r2SCAN+rVV10 gives Na2GeBr4 (Pbam) a mean atoms-in-molecules (AIM) charge on Na of 0.88 e, a mean atoms-in-molecules (AIM) charge on Ge of 1.02 e and a mean atoms-in-molecules (AIM) charge on Br of -0.70 e.
r2SCAN+rVV10 predicts that Na2Mn2VTe6 (C2/m) has a mean atoms-in-molecules (AIM) charge on Na of 0.84 e, a mean atoms-in-molecules (AIM) charge on Mn of 0.94 e, a mean atoms-in-molecules (AIM) charge on V of 1.17 e and a mean atoms-in-molecules (AIM) charge on Te of -0.79 e.
r²SCAN predicts that Ba3CaAl8 (R3m) has a mean atoms-in-molecules (AIM) charge on Ba of 0.96 e, a mean atoms-in-molecules (AIM) charge on Ca of 1.31 e and a mean atoms-in-molecules (AIM) charge on Al of -0.52 e.
r2SCAN+rVV10 predicts that C10H10ClNO3 (P2_1) has a mean atoms-in-molecules (AIM) charge on C of 0.39 e, a mean atoms-in-molecules (AIM) charge on H of 0.13 e, a mean atoms-in-molecules (AIM) charge on O of -1.20 e, a mean atoms-in-molecules (AIM) charge on N of -1.32 e and a mean atoms-in-molecules (AIM) charge on Cl of -0.25 e.
r²SCAN predicts that Hf4Cu2AsP (Pm) has a mean atoms-in-molecules (AIM) charge on Hf of 1.45 e, a mean atoms-in-molecules (AIM) charge on Cu of -1.25 e, a mean atoms-in-molecules (AIM) charge on As of -1.57 e and a mean atoms-in-molecules (AIM) charge on P of -1.71 e.
r²SCAN predicts that TbMgCo4 (F-43m) has a mean atoms-in-molecules (AIM) charge on Tb of 1.30 e, a mean atoms-in-molecules (AIM) charge on Mg of 1.54 e and a mean atoms-in-molecules (AIM) charge on Co of -0.71 e.
r²SCAN gives SrMn2S4 (Fdd2) a mean atoms-in-molecules (AIM) charge on Sr of 1.56 e, a mean atoms-in-molecules (AIM) charge on Mn of 1.30 e and a mean atoms-in-molecules (AIM) charge on S of -1.04 e.
r²SCAN gives Zr2Ni2Bi (P4/mbm) a mean atoms-in-molecules (AIM) charge on Zr of 1.49 e, a mean atoms-in-molecules (AIM) charge on Ni of -1.13 e and a mean atoms-in-molecules (AIM) charge on Bi of -0.72 e.
r²SCAN gives Ba7Au5 (C2/m) a mean atoms-in-molecules (AIM) charge on Ba of 1.12 e and a mean atoms-in-molecules (AIM) charge on Au of -1.56 e.
r²SCAN predicts that Ti2CuAl (P4/mmm) has a mean atoms-in-molecules (AIM) charge on Ti of 0.97 e, a mean atoms-in-molecules (AIM) charge on Cu of -1.14 e and a mean atoms-in-molecules (AIM) charge on Al of -0.81 e.
r2SCAN+U+rVV10 predicts that MnGeI4 (C2/m) has a mean atoms-in-molecules (AIM) charge on Mn of 1.21 e, a mean atoms-in-molecules (AIM) charge on Ge of 0.75 e and a mean atoms-in-molecules (AIM) charge on I of -0.49 e.
r²SCAN gives Na6OSe2 (P-3m1) a mean atoms-in-molecules (AIM) charge on Na of 0.82 e, a mean atoms-in-molecules (AIM) charge on O of -1.64 e and a mean atoms-in-molecules (AIM) charge on Se of -1.66 e.